| Compound | Space group | Case | Method | Remark | Result |
|---|---|---|---|---|---|
| neighborite (NaMgF3) | - | +1.5% biaxial strain in the (001) plane | DFT (PBEsol) | - | energy relative to the unstrained structure 2.207 meV/atom; average in-plane stress (σ_xx + σ_yy)/2 (tensile > 0) 2.050 GPa |
| wurtzite GaAs | No. 186 | +1.2% uniaxial strain along [0001] | AM05 | - | energy relative to the unstrained structure 1.430 meV/atom; uniaxial stress (tension positive) 1.629 GPa |
| CsCl-type AgF | - | -1% biaxial strain in the (001) plane | DFT-LDA | - | energy relative to the unstrained structure 0.994 meV/atom; average in-plane stress (σ_xx + σ_yy)/2 (tensile > 0) -1.284 GPa |
| ordered In0.5Ga0.5Sb | No. 156 | +1% biaxial strain in the (0001) plane | DFT (PBEsol) | - | energy relative to the unstrained structure 1.485 meV/atom; average in-plane stress (σ_xx + σ_yy)/2 (tensile > 0) 0.968 GPa |
| hcp Ir | P63/mmc | +3% biaxial strain in the (11-20) plane, other dimensions held | GFN1-xTB (tight binding) | - | energy relative to the unstrained structure 27.36 meV/atom; average in-plane stress (σ_xx + σ_yy)/2 (tensile > 0) 8.366 GPa |
| MnFe2Co8Ni | No. 35 | -2.4% biaxial strain in the (001) plane | MEAM (force field) | - | energy relative to the unstrained structure 10.12 meV/atom; average in-plane stress (σ_xx + σ_yy)/2 (tensile > 0) -6.225 GPa |
| InTeI | - | nanosheet, +0.75% uniaxial strain along a shortest lattice vector | SevenNet-l3i5+D3(BJ) (machine-learned potential) | - | energy relative to the unstrained structure 0.100 meV/atom; σ_2D (uniaxial, tensile positive) 0.080 N/m |
| SnTe | - | nanosheet, +0.75% uniaxial strain in its plane, at right angles to a shortest lattice vector | DFT (PBEsol) | - | energy relative to the unstrained structure 0.296 meV/atom; σ_2D (uniaxial, tensile positive) 0.257 N/m |
| trigonal Se | P3221 | +1.6% biaxial strain in the (10-10) plane, other dimensions held | PET-OMat-S+D3(BJ) (machine-learned potential) | - | energy relative to the unstrained structure 3.118 meV/atom; average in-plane stress (σ_xx + σ_yy)/2 (tensile > 0) 1.150 GPa |
| Cd8Se5Te3 | P3m1 | -2% biaxial strain in the (0001) plane | DFT (PBEsol) | - | energy relative to the unstrained structure 6.411 meV/atom; average in-plane stress (σ_xx + σ_yy)/2 (tensile > 0) -1.563 GPa |
| ordered Ga0.75Al0.25N | No. 156 | +2% biaxial strain in the (0001) plane | GFN1-xTB (tight binding) | - | energy relative to the unstrained structure 6.517 meV/atom; average in-plane stress (σ_xx + σ_yy)/2 (tensile > 0) 3.904 GPa |
| InGa3B4O12 | No. 155 | -2.4% biaxial strain in the (0001) plane, other dimensions held | DFT (PBE) | doubtful | energy relative to the unstrained structure 20.02 meV/atom |
| NaMnH3 | No. 221 | -1.5% biaxial strain in the (111) plane | SevenNet-0 (machine-learned potential) | not the ground state | energy relative to the unstrained structure 1.297 meV/atom; average in-plane stress (σ_xx + σ_yy)/2 (tensile > 0) -1.696 GPa |
| cubic La2O3 | No. 206 | +0.8% biaxial strain in the (111) plane | DFT (PBEsol) | - | energy relative to the unstrained structure 1.343 meV/atom; average in-plane stress (σ_xx + σ_yy)/2 (tensile > 0) 1.502 GPa |
| Hf3Nb3CrN7 | No. 8 | +1.5% biaxial strain in the (010) plane | SevenNet-0 (machine-learned potential) | - | energy relative to the unstrained structure 5.893 meV/atom; average in-plane stress (σ_xx + σ_yy)/2 (tensile > 0) 5.683 GPa |
| ordered Mg0.25Zn0.75O | No. 38 | -1% uniaxial strain along [010] | WC | - | energy relative to the unstrained structure 0.276 meV/atom; uniaxial stress (tension positive) -0.827 GPa |